Computed values

| compound | symmetry | system | functional | remark | result |
|---|---|---|---|---|---|
| Na4NpO5 | I4/m, tetragonal | neutral O vacancy (5-fold site), 30 atoms/cell | PBEsol | - | net spin magnetisation per cell 5 μB |
| HfSn3S7Se | Cm, monoclinic | substitutional As impurity at the S site (site 5 of 7), site fraction 1/14 | LDA | - | net spin magnetisation per cell 0.938 μB; largest on-site spin moment 0.239 μB |
| Zr2TiSiO8 | Cmm2, orthorhombic | neutral Ti vacancy, 48 atoms/cell | r2SCAN | - | net spin magnetisation per cell 4 μB; largest on-site spin moment 0.677 μB |
| aluminum antimonide (AlSb) | - | substitutional Ru impurity at the Al site, site fraction 1/16 | PBEsol+SOC | - | net spin magnetisation per cell 0.998 μB; largest on-site spin moment 0.489 μB; largest orbital moment magnitude on any atom 0.070 μB |
| RbIrTe2 | R-3m, rhombohedral | substitutional Ru impurity at the Ir site, site fraction 1/7 | revPBE0 | - | net spin magnetisation per cell 1 μB; largest on-site spin moment 0.915 μB |
| CdZn2Te3 | C2221, orthorhombic | substitutional B impurity at the Zn site (site 2 of 2), site fraction 1/8 | LDA | doubtful | net spin magnetisation per cell 0.000 μB; largest on-site spin moment 0.000 μB |
| La3FeO6 | Cmc21, orthorhombic | substitutional N impurity at the O site (site 3 of 4), x_N = 8.33% | LDA+U | - | net spin magnetisation per cell 9 μB; largest on-site spin moment 3.986 μB |
| AgP2VS6 | - | substitutional Zn impurity at the P site in a sheet, site fraction 1/4 | r2SCAN | not the ground state | net spin magnetisation per cell 2.998 μB; largest on-site spin moment 1.668 μB |
| H2P2ZrO6 | - | substitutional F impurity at the O site in a sheet, site fraction 1/18 | r2SCAN | - | net spin magnetisation per cell 1 μB; largest on-site spin moment 0.399 μB |
| Zn2SnSe4 | I-42m | Sb substituting for Sn, 1 in 5 | r2SCAN+D3(BJ)-ATM | - | net spin magnetisation per cell 1 μB; largest on-site spin moment 0.142 μB |
| Mg2ZnWO6 | R3, rhombohedral | substitutional Ga impurity at the Mg site (site 2 of 2), site fraction 1/8 | r2SCAN+rVV10 | - | net spin magnetisation per cell 1 μB; largest on-site spin moment 0.163 μB |
| cotunnite hafnium oxide | - | substitutional As impurity at the O site (3-fold site), site fraction 1/16 | rMS-RPBEl | - | net spin magnetisation per cell 0.998 μB; largest on-site spin moment 0.289 μB |